reaction Cu(dmap)2(g) + 2 Al(CH3)3(g) → Cu(s) + 2 Al(dmap)(CH3)2(g) + 2 CH3(g), dmap: 1-dimethylamino-2-propoxide by ωB97M-V with measured sublimation enthalpies (remark: this method missed its lab check) => reaction enthalpy at 298 K -1.34 eV
the reaction 5 Al(CH3CH(CH2)CH3)3(g) + TiI4(g) → TiAl(s) + 4 Al(CH3CH(CH2)CH3)2I(g) + 7 CH3C(CH2)CH3(g) + 7/2 H2(g) by ωB97M(2) with measured sublimation enthalpies and rev-vdW-DF2's formation energy of the solid (remark: the same calculation in ωB97M-V missed its lab check) => reaction enthalpy at 298 K 3.51 eV